{"formula": "triclinic PbGeBi2Te5", "sg": "P1", "xc": "GLLB-SC", "remark": "doubtful", "mean electron effective mass [electron masses]": 0.22}
{"formula": "monoclinic ordered Hf0.5Zr0.5O2", "sg": "P21", "xc": "PBE", "mean electron effective mass [electron masses]": 1.50}
{"formula": "Cs2Au2I3Br3", "sg": "Fmm2", "xc": "PBE", "mean electron effective mass [electron masses]": 0.22}
{"formula": "trigonal ordered SnSe0.5S1.5", "sg": "P-3m1", "case": "sheet, 2 monolayers", "xc": "PBE+D3(BJ)", "mean electron effective mass [electron masses]": 0.37}
{"formula": "β-GaSe", "sg": "P63/mmc", "case": "sheet, 3 layers", "xc": "r2SCAN+D3(BJ)", "remark": "doubtful", "mean electron effective mass [electron masses]": 0.15}
{"formula": "monoclinic AgNaGeS3", "sg": "P21", "xc": "rSCAN", "mean electron effective mass [electron masses]": 0.31}
{"formula": "monoclinic Cu2Li3Cl5", "sg": "C2/m", "xc": "PBEsol", "mean electron effective mass [electron masses]": 0.52}
{"formula": "monoclinic cadmium cyanamide", "sg": "C2/m", "xc": "mBJ", "remark": "doubtful", "mean electron effective mass [electron masses]": 0.80}